According to HSE06+D3(BJ), ordered HgSe0.5S0.5 (P21/m) (remark: doubtful: it includes the strain energy of another functional's geometry) has a ΔH_mix relative to HgS (Pnma) and HgSe (Pnma) of 4.017 meV/atom.